HSE06 hybrid DFT gives tetragonal CuAgGaAlO4 in I-4, #82 (remark: doubtful: the cell and its end members may not have kept one structure) an energy relative to the composition-weighted average of Ag2GaAlO4 and Cu2GaAlO4 in their I-4 forms of 20.23 meV atom⁻¹.